[r²SCAN+rVV10] amorphous SiO2 with 4.1 OH per nm², C atom (in C3H7Cl2Si; bonded to 3 H and C) of the adsorbed product of the step O-H* + Si(nPr)Cl3 → O-Si(nPr)Cl2* + HCl, coverage 0.69 per nm² (remark: one small patch, and a learned potential made the glass; the surface is metastable, as it has a lower form; the product may have lower forms): carbon–hydrogen bond length = 1.09 Å, carbon–carbon bond length = 1.52 Å, height h above the top non-H atom of the adsorbate-free slab = 2.1 Å